We ran r2SCAN with spin–orbit coupling on ScNb₂Co₉ (R-3m) and found that its orbital moment of Sc for c-axis magnetisation is -0.044 μB, its orbital moment of Nb for c-axis magnetisation is 0.010 μB, its Sc orbital moment for magnetization along the a axis is -0.021 μB and its Nb orbital moment for magnetization along the a axis is 0.007 μB.